First-principles data

bare (110) face of RuAl, surface Ru atom (bonded to H, 6 Al and 4 Ru, and to C of the adsorbate; level with the adsorbate-free surface's top heavy atom) beside reacted Sn(NMe2)4 (split into C6H18N3Sn (on Al and Ru) and C2H6N (on Al and Ru)), θ = 1.00 nm⁻²; RPBE ΔSCF on r2SCAN+rVV10 geometries (remark: its lab check passed, but had no case like this; its calibration, in a metal, may not carry over; other products may be lower); Ru 3d5/2 binding energy (referenced to the Fermi level, calibrated to one measured line) 278.62 eV
(0001) face of ruthenium with 25% of its hcp hollows filled by oxygen in a 2×2 superstructure, surface Ru atom (bonded to H and 9 Ru; 1.2 Å below the adsorbate-free surface's top heavy atom) beside intact adsorbed AlH3(NMe3), θ = 0.99 nm⁻²; PBEsol ΔSCF on r2SCAN+rVV10 geometries (remark: its lab check passed, but had no case like this; at best metastable, as a reacted form is lower); Ru 3d5/2 binding energy (referenced to the Fermi level, calibrated to one measured line) 279.67 eV; Ru 3d5/2 CLS relative to the substrate component -0.32 eV